Computed values

We ran transition-state theory on optB88-vdW//r²SCAN+rVV10 on the reaction O-H* + CoCp2 → O-Co(C5H5)* + CpH (CoCp2 = bis(cyclopentadienyl)cobalt) on methylated amorphous SiO$_2$ as a model for SiOCH, with 2.8 Si–CH$_3$ nm⁻² and 1.4 OH nm⁻² (1.45 nm² cell, gas at 10 Pa) (remark: not checked against measurements; its electronic state is in doubt; one patch of a glass that a learned potential made; the slab may have a lower form) and found that its Arrhenius desorption energy E$_{des}$ of the gaseous product, T = 250 °C is 1.55 eV and its log10 of the desorption rate constant of the gaseous product in s⁻¹ at 250 °C is 4.2.

We ran transition-state theory on HSE06-D3(BJ)//r²SCAN+rVV10 on the reaction [C4H9S]* + MoCl5 → Cl* + [C4H9S]MoCl4 at a full inhibitor layer of butanethiol (bound by BuSH + OH* → C4H9S* + H2O; 3.0 per nm²), less one molecule per cell, on hydroxylated monoclinic ZrO$_2$ ($\bar{1}$11) surface with a bridging OH density of 4.5 nm⁻² (1.33 nm² cell, gas at 10 Pa) (remark: not checked against measurements; in the adsorbed product the ligand only bridges to the surface; with estimated vibrations) and found that its Arrhenius desorption energy E$_{des}$ of the gaseous product, T = 400 °C is 2.12 eV and its log10 of the desorption rate constant of the gaseous product in s⁻¹ at 400 °C is 3.7.

We ran transition-state theory on optB88-vdW//r²SCAN+rVV10 on the reaction C5H7O2* + H2O → Hacac + OH* at a full inhibitor layer of acetylacetone (enol) (bound by Hacac + OH* → C5H7O2* + H2O; 3.1 per nm²) on OH-terminated amorphous Ta$_2$O$_5$ (4.7 OH nm⁻²) (1.27 nm² cell, gas at 10 Pa) (remark: r2SCAN+rVV10 missed its lab check on layers' densities and losses; one patch of a glass that a learned potential made; the slab has a lower form; with estimated vibrations) and found that its Arrhenius desorption energy E$_{des}$ of the gaseous product, T = 250 °C is 1.48 eV and its log10 of the desorption rate constant of the gaseous product in s⁻¹ at 250 °C is 5.4.

We ran transition-state theory on HSE06-D3(BJ)//r²SCAN+rVV10 on the reaction Ru(chd)(CO)3 → Ru(chd)(CO)2* + CO (Ru(chd)(CO)3 = tricarbonyl(1,3-cyclohexadiene)ruthenium) at a full inhibitor layer of butanal (bound by butanal → C4H8O*; 0.9 per nm²) on a-Si$_3$N$_4$ surface bearing 4.3 NH$_2$ groups and 4.3 NH groups per nm² (1.16 nm² cell, gas at 10 Pa) (remark: not checked against measurements; its edge-sharing tetrahedra may be unusually reactive; one patch of a glass that a learned potential made; the slab has a lower form; with estimated vibrations) and found that its Arrhenius desorption energy E$_{des}$ of the gaseous product, T = 250 °C is 0.16 eV and its log10 of the desorption rate constant of the gaseous product in s⁻¹ at 250 °C is 12.5.

We ran transition-state theory on rev-vdW-DF2//r²SCAN+rVV10 on the reaction N-H* + MoCl5 → N-MoCl4* + HCl on AlN(0001) with three NH$_2$ and one NH$_3$ per four surface Al atoms (1.00 nm² cell, gas at 10 Pa) (remark: not checked against measurements; other bonds change too; the polar slab has an unscreened field) and found that its Arrhenius desorption energy E$_{des}$ of the gaseous product, T = 250 °C is 0.32 eV and its log10 of the desorption rate constant of the gaseous product in s⁻¹ at 250 °C is 11.4.

We ran transition-state theory on HSE06-D3(BJ)//r²SCAN+rVV10 on the reaction OH* + HCOOH → O2CH* + H2O on amorphous Al2O3 with 7.2 OH per nm² (1.11 nm² cell, gas at 10 Pa) (remark: not checked against measurements; one patch of a glass that a learned potential made; other bonds change too; the slab has a lower form; with estimated vibrations) and found that its Arrhenius desorption energy E$_{des}$ of the gaseous product, T = 250 °C is 0.92 eV and its log10 of the desorption rate constant of the gaseous product in s⁻¹ at 250 °C is 7.7.

We ran transition-state theory on optB88-vdW//r²SCAN+rVV10 on the reaction O-H* + Ru(dmpd)2 → O-Ru(dmpd)* + Hdmpd (Ru(dmpd)2 = bis(2,4-dimethylpentadienyl)ruthenium) on Cu$_2$O(100) slab with 5.6 bridge-bonded OH per nm² (native Cu oxide model) (1.43 nm² cell, gas at 10 Pa) (remark: not checked against measurements) and found that its Arrhenius desorption energy E$_{des}$ of the gaseous product, T = 250 °C is 0.95 eV and its log10 of the desorption rate constant of the gaseous product in s⁻¹ at 250 °C is 10.3.

We ran transition-state theory on optB88-vdW//r²SCAN+rVV10 on the reaction [C2H5O]* + Hf(MeCp)2Me(OMe) → Me* + [C2H5O]Hf(MeCp)2(OMe) (Hf(MeCp)2Me(OMe) = methoxo(methyl)bis(methylcyclopentadienyl)hafnium) at a full inhibitor layer of ethanol (bound by EtOH → C2H5O* + ½ H2; 4.7 per nm²), less one molecule per cell, on clean Cu(111) (1.48 nm² cell, gas at 10 Pa) (remark: not checked against measurements; with estimated vibrations) and found that its Arrhenius desorption energy E$_{des}$ of the gaseous product, T = 250 °C is 1.08 eV and its log10 of the desorption rate constant of the gaseous product in s⁻¹ at 250 °C is 9.7.

We ran transition-state theory on rev-vdW-DF2//r²SCAN+rVV10 on the reaction [C2H3O2]* + Mo(PhEt)2 → [C2H3O2]Mo(PhEt)* + PhEt (Mo(PhEt)2 = bis(ethylbenzene)molybdenum) at a full inhibitor layer of acetic acid (bound by AcOH → C2H3O2* + ½ H2; 5.6 per nm²) on bare TiN(100) (1.78 nm² cell, gas at 10 Pa) (remark: not checked against measurements; with estimated vibrations) and found that its Arrhenius desorption energy E$_{des}$ of the gaseous product, T = 250 °C is 0.44 eV and its log10 of the desorption rate constant of the gaseous product in s⁻¹ at 250 °C is 11.9.

When the reaction [C2H5O]* + Ru(tmm)(CO)3 → [C2H5O]Ru(tmm)(CO)2* + CO (Ru(tmm)(CO)3 = tricarbonyl(trimethylenemethane)ruthenium) at a full inhibitor layer of ethanol (bound by EtOH → C2H5O* + ½ H2; 5.7 per nm²), less one molecule per cell, on bare Ru(0001) (1.57 nm² cell, gas at 10 Pa) is calculated with transition-state theory on rev-vdW-DF2//r²SCAN+rVV10 (remark: not checked against measurements; with estimated vibrations), the Arrhenius desorption energy E$_{des}$ of the gaseous product, T = 250 °C is 0.42 eV and the log10 of the desorption rate constant of the gaseous product in s⁻¹ at 250 °C is 10.6.

When the reaction O-H* + Mo(NtBu)2(NMe2)2 → O-Mo(NtBu)2(NMe2)* + HNMe2 (Mo(NtBu)2(NMe2)2 = bis(tert-butylimido)bis(dimethylamido)molybdenum) on OH-terminated amorphous TiO$_2$ (4.1 OH nm⁻²) (1.46 nm² cell, gas at 10 Pa) is calculated with transition-state theory on optB88-vdW//r²SCAN+rVV10 (remark: not checked against measurements; one patch of a glass that a learned potential made; with estimated vibrations), the Arrhenius desorption energy E$_{des}$ of the gaseous product, T = 250 °C is 1.57 eV and the log10 of the desorption rate constant of the gaseous product in s⁻¹ at 250 °C is 1.9.

We ran transition-state theory on r²SCAN+rVV10 on the reaction OH* + aniline → NHPh* + H2O on GaN(0001) with three OH and one H$_2$O per four surface Ga atoms (1.05 nm² cell, gas at 10 Pa) (remark: not checked against measurements; other bonds change too; the polar slab has an unscreened field; the slab has a lower form) and found that its Arrhenius desorption energy E$_{des}$ of the gaseous product, T = 250 °C is 0.68 eV, its log10 of the pre-exponential of the product desorption step in s⁻¹ at 250 °C is 16.6 and its log10 of the desorption rate constant of the gaseous product in s⁻¹ at 250 °C is 10.0.

When the reaction O-H* + Hf(NEtMe)4 → O-Hf(NEtMe)3* + HNEtMe (Hf(NEtMe)4 = tetrakis(ethylmethylamido)hafnium) on wurtzite CoO(0001) with 5.7 bridging OH per nm² (a model of cobalt's native oxide) (1.40 nm² cell, gas at 10 Pa) is calculated with transition-state theory on optB88-vdW//r²SCAN+rVV10 (remark: not checked against measurements; this method nearly closes the oxide's gap), the Arrhenius desorption energy E$_{des}$ of the gaseous product, T = 250 °C is 0.61 eV and the log10 of the desorption rate constant of the gaseous product in s⁻¹ at 250 °C is 12.9.

When the reaction O-H* + Hf(NMe2)4 → O-Hf(NMe2)3* + HNMe2 (Hf(NMe2)4 = tetrakis(dimethylamido)hafnium) at a full inhibitor layer of aniline (bound by aniline + OH* → C6H6N* + H2O; 2.7 per nm²), less one molecule per cell, on amorphous MoO$_3$ with 4.1 OH/nm² (model of the native oxide on Mo) (1.46 nm² cell, gas at 10 Pa) is calculated with transition-state theory on r²SCAN+rVV10 (remark: not checked against measurements; one patch of a glass that a learned potential made; with estimated vibrations), the Arrhenius desorption energy E$_{des}$ of the gaseous product, T = 250 °C is 0.74 eV, the log10 of the pre-exponential of the product desorption step in s⁻¹ at 250 °C is 18.8 and the log10 of the desorption rate constant of the gaseous product in s⁻¹ at 250 °C is 11.7.

We ran transition-state theory on rev-vdW-DF2//r²SCAN+rVV10 on the reaction OH* + EtOH → OEt* + H2O (EtOH = ethanol) on OH-terminated amorphous HfO$_2$ (6.7 OH nm⁻²) (1.19 nm² cell, gas at 10 Pa) (remark: not checked against measurements; one patch of a glass that a learned potential made) and found that its Arrhenius desorption energy E$_{des}$ of the gaseous product, T = 250 °C is 0.71 eV and its log10 of the desorption rate constant of the gaseous product in s⁻¹ at 250 °C is 9.5.

When the reaction C4H10N* → C4H9N + H* at a full inhibitor layer of butylamine (bound by BuNH2 → C4H10N* + ½ H2; 5.9 per nm²) on clean Mo(110) (1.54 nm² cell) is calculated with transition-state theory on rev-vdW-DF2//r²SCAN+rVV10 (remark: r2SCAN+rVV10 missed its lab check on layers' densities and losses), the Arrhenius desorption energy E$_{des}$ of the gaseous product, T = 250 °C is 1.91 eV and the log10 of the desorption rate constant of the gaseous product in s⁻¹ at 250 °C is 1.0.